At the HSE06 ΔSCF on r2SCAN+rVV10 geometries level, a surface F atom (bonded to Hf, and to In of the adsorbate; 0.1 Å above the adsorbate-free surface's top heavy atom; one of 2 alike) beside reacted InMe3 (split into C2H6In (on F) and CH3 (on Hf)) on fluorinated m-HfO2(-111) slab with 18.3 F atoms per nm² of surface (0.76 nm⁻² coverage) (remark: its lab check passed, but had no case like this; the surface is metastable, as it has a lower form; other products may be lower) shows a core-level F 1s binding energy (from the vacuum level of the adsorbate-free surface, calibrated to one measured line) of 692.06 eV.
At the HSE06 ΔSCF on r2SCAN+rVV10 geometries level, an F atom (in CHF2; bonded to C; accepting 2 H bonds from N; one of 2 alike) of reacted CF2 (turned into CHF2 (with H from the slab, on N)) on AlN(0001), with NH2 on three in four of the top Al atoms and NH3 on the rest (coverage 1.00 per nm²) (remark: its lab check passed, but had no case like this; the slab has an unscreened polarization field; the slab's own field lowers the top's lines by roughly 0.55 eV against the substrate's; other products may be lower) shows a core-level F 1s binding energy (from the vacuum level of the adsorbate-free surface, calibrated to one measured line) of 690.32 eV.
According to PBEsol ΔSCF on r2SCAN+rVV10 geometries, an F atom (bonded to 2 Al of the surface) of reacted SnF4 (split into F3HOSn (with OH from the slab, on O) and F (on Al)) on hydroxylated α-Al2O3(0001) surface with 15.3 bridging OH groups per nm² (0.73 nm⁻² coverage) (remark: its lab check passed, but had no case like this; other products may be lower) has a core-level F 1s binding energy (from the vacuum level of the adsorbate-free surface, calibrated to one measured line) of 689.42 eV.
At the r2SCAN ΔSCF on r2SCAN+rVV10 geometries level, an F atom (bonded to Hf; accepting an H bond from N; F-Hf 1.98 Å; one of 3 alike) of intact adsorbed HfF4 on a-Si3N4 surface at coverages of 4.3 nm⁻² for NH2 and 4.3 nm⁻² for NH (0.86 nm⁻² coverage) (remark: its lab check passed, but had no case like this; one small patch, and a learned potential made the glass; the surface is metastable, as it has a lower form) shows a core-level F 1s binding energy (from the vacuum level of the adsorbate-free surface, calibrated to one measured line) of 688.41 eV.
At the PBEsol ΔSCF on r2SCAN+rVV10 geometries level, an F atom (in CF; bonded to C) of reacted CF2 (split into CF (on Co and Si) and F (on Si)) on bare CoSi2(111), ending in a Si-Co-Si trilayer (coverage 0.91 per nm²) (remark: its lab check passed, but had no case like this; other products may be lower) shows a core-level F 1s binding energy (from the Fermi level, calibrated to one measured line) of 684.82 eV.
According to PBEsol ΔSCF on r2SCAN+rVV10 geometries, an F atom (in C5H2F6O2; bonded to C; one of 6 alike) of reacted hexafluoroacetylacetone (enol) (turned into C6H5F6O2 (with CH3 from the slab, on Si)) on amorphous SiO2 surface with Si-CH3 species at an areal density of 4.1 nm⁻² (0.69 nm⁻² coverage) (remark: its lab check passed, but had no case like this; one small patch, and a learned potential made the glass; other products may be lower) has a core-level F 1s binding energy (from the vacuum level of the adsorbate-free surface, calibrated to one measured line) of 693.06 eV.
According to PBEsol ΔSCF on r2SCAN+rVV10 geometries, an F atom (bonded to Si, and to Ru of the surface) of intact adsorbed SiF4 on bare (110) face of RuAl (1.00 nm⁻² coverage) (remark: its lab check passed, but had no case like this; partly dissociated, with a bond stretched by over 18%; at best metastable, as a reacted form is lower) has a core-level F 1s binding energy (from the Fermi level, calibrated to one measured line) of 685.34 eV.
At the RPBE ΔSCF on r2SCAN+rVV10 geometries level, an F atom (bonded to Si of the surface) of reacted SiMe3F (split into C3H9Si (on Si) and F (on Si)) on NiSi(010) (clean surface, Pnma indexing, b = shortest axis) (0.89 nm⁻² coverage) (remark: its lab check passed, but had no case like this; the thin slab distorts; the surface is metastable, as it has a lower form; other products may be lower) shows a core-level F 1s binding energy (from the Fermi level, calibrated to one measured line) of 685.07 eV.
According to r2SCAN ΔSCF on r2SCAN+rVV10 geometries, an F atom (in F5Mo; bonded to Mo) of the adsorbed product of the step MoF6 → MoF5* + F* on bare Co(0001) (coverage 1.19 per nm²) (remark: its lab check passed, but had no case like this; the product may have lower forms) has a core-level F 1s binding energy (from the Fermi level, calibrated to one measured line) of 683.12 eV.
According to PBEsol ΔSCF on r2SCAN+rVV10 geometries, an F atom (bonded to 3 Mo of the surface; one of 2 alike) of reacted MoF6 (split into F4Mo (on Mo) and 2 × F (on Mo)) on clean Mo(110) surface (0.89 nm⁻² coverage) (remark: its lab check passed, but had no case like this; other products may be lower) has a core-level F 1s binding energy (from the Fermi level, calibrated to one measured line) of 684.73 eV.
At the HSE06 ΔSCF on r2SCAN+rVV10 geometries level, an F atom (in HF, which has no bond to the surface; bonded to H; donating an H bond to F) of reacted XeF2 (split into Xe (with no bond to the surface), F (on Si) and HF (with H from the slab, with no bond to the surface)) on H-terminated Si(111) (one H per top-layer Si atom) (0.87 nm⁻² coverage) (remark: its lab check passed, but had no case like this; other products may be lower) shows a core-level F 1s binding energy (from the vacuum level of the adsorbate-free surface, calibrated to one measured line) of 691.19 eV.
According to r2SCAN ΔSCF on r2SCAN+rVV10 geometries, an F atom (bonded to C; one of 2 alike) of intact adsorbed CF2 on bare (110) face of NiAl (1.08 nm⁻² coverage) (remark: its lab check passed, but had no case like this; at best metastable, as a reacted form is lower) has a core-level F 1s binding energy (from the Fermi level, calibrated to one measured line) of 686.80 eV.
According to r2SCAN ΔSCF on r2SCAN+rVV10 geometries, an F atom (bonded to N; one of 3 alike) of intact adsorbed NF3 on O-covered Ir(111) (0.25 ML, fcc sites, 2×2) (0.98 nm⁻² coverage) (remark: its lab check passed, but had no case like this; at best metastable, as a reacted form is lower) has a core-level F 1s binding energy (from the Fermi level, calibrated to one measured line) of 685.88 eV.
At the HSE06 ΔSCF on r2SCAN+rVV10 geometries level, an F atom (bonded to Al; one of 3 alike) of gaseous aluminium trifluoride (AlF3) (isolated gas-phase molecule) (remark: its lab check passed, but lacked some of these elements) shows a core-level F 1s binding energy (from the vacuum level, calibrated to one measured line) of 693.10 eV and a core-level F 1s binding-energy shift (relative to F bonded to H in gaseous HF) of -1.21 eV.
At the PBEsol ΔSCF on r2SCAN+rVV10 geometries level, an F atom (bonded to I, and to Cu of the surface; F-I 2.01 Å, F-surface Cu 2.27 Å; one of 2 alike) of intact adsorbed IF5 on bare Cu(111) (coverage 1.14 per nm²) (remark: its lab check passed, but had no case like this; partly dissociated, with a bond stretched by over 18%) shows a core-level F 1s binding energy (from the Fermi level, calibrated to one measured line) of 683.69 eV.
At the HSE06 ΔSCF on r2SCAN+rVV10 geometries level, an F atom (in C2F3O2; bonded to C; one of 3 alike) of the adsorbed product of the step OH* + CF3COOH → O2CCF3* + H2O on anatase TiO2(001) hydroxylated to 4.7 terminal OH groups/nm² (0.78 nm⁻² coverage) (remark: its lab check passed, but had no case like this; the real surface's full reconstruction is left out; the product may have lower forms) shows a core-level F 1s binding energy (from the vacuum level of the adsorbate-free surface, calibrated to one measured line) of 693.43 eV.
According to RPBE ΔSCF on r2SCAN+rVV10 geometries, an F atom (bonded to C; F-C 1.35 Å; one of 3 alike) of intact adsorbed hexafluoroacetylacetone (enol) on clean C54-TiSi2(001) (0.64 nm⁻² coverage) (remark: its lab check passed, but had no case like this; the thin slab distorts; the surface is metastable, as it has a lower form) has a core-level F 1s binding energy (from the Fermi level, calibrated to one measured line) of 687.97 eV.
At the r2SCAN ΔSCF on r2SCAN+rVV10 geometries level, an F atom (bonded to C) of intact adsorbed CF on clean Ru(0001) surface (0.99 nm⁻² coverage) (remark: its lab check passed, but had no case like this) shows a core-level F 1s binding energy (from the Fermi level, calibrated to one measured line) of 685.41 eV.
According to PBEsol ΔSCF on r2SCAN+rVV10 geometries, an F atom (bonded to C; one of 6 alike) of gaseous hexafluoroethane (C2F6) (isolated gas-phase molecule) has a core-level F 1s binding energy (from the vacuum level, calibrated to one measured line) of 695.07 eV and a core-level F 1s binding-energy shift (relative to F bonded to H in gaseous HF) of 0.76 eV.
At the r2SCAN ΔSCF on r2SCAN+rVV10 geometries level, an F atom (bonded to C; one of 2 alike) of gaseous difluorocarbene (CF2) (isolated gas-phase molecule) shows a core-level F 1s binding energy (from the vacuum level, calibrated to one measured line) of 695.49 eV, a core-level F 1s binding-energy shift (relative to F bonded to H in gaseous HF) of 1.18 eV, an initial-state part of the F 1s shift (relative to F bonded to H in gaseous HF) of 2.42 eV and a final-state (screening) part of the F 1s shift (relative to F bonded to H in gaseous HF) of -1.24 eV.
According to RPBE ΔSCF on r2SCAN+rVV10 geometries, an F atom (bonded to Ti of the surface; one of 2 alike) of reacted XeF2 (split into Xe (with no bond to the surface) and 2 × F (on Ti)) on TiN(111), with a full layer of O in the places of the next N, and H on one O in three (coverage 1.08 per nm²) (remark: its lab check passed, but had no case like this; an idealized termination; other products may be lower) has a core-level F 1s binding energy (from the Fermi level, calibrated to one measured line) of 684.64 eV.
At the r2SCAN ΔSCF on r2SCAN+rVV10 geometries level, an F atom (in C4F4; bonded to C, and to Zr of the surface) of reacted hexafluorobutadiene (split into C4F4 (on O and Zr) and 2 × F (on Zr)) on bare monoclinic ZrO2(-111) (coverage 0.75 per nm²) (remark: its lab check passed, but had no case like this; other products may be lower) shows a core-level F 1s binding energy (from the vacuum level of the adsorbate-free surface, calibrated to one measured line) of 691.59 eV.
At the PBEsol ΔSCF on HSE06 geometries level, an added F atom (bonded to 1 Si at 1.60 Å; 0.4 Å into the amorphous SiO2 from the interface) at a Si dangling bond (backed by three C) with added F (charge 0; 0.2 Å into the 4H-SiC from the interface) in a stack of SiO2 on 4H-SiC(11-20) (remark: atoms' shifts narrowly missed their lab check; one small model of the interface) shows a core-level F 1s binding energy (from the valence band maximum of 4H-SiC, calibrated to one measured line) of 684.95 eV.
According to HSE06 ΔSCF on r2SCAN+rVV10 geometries, an F atom (bonded to W, and to Mg of the surface; one of 4 alike) of intact adsorbed WF6 on bare (100) face of MgO (0.71 nm⁻² coverage) (remark: its lab check passed, but had no case like this; a bond of the surface opens; less sure, as electrons probably drifted into a level that the hole pulls down) has a core-level F 1s binding energy (from the vacuum level of the adsorbate-free surface, calibrated to one measured line) of 690.52 eV.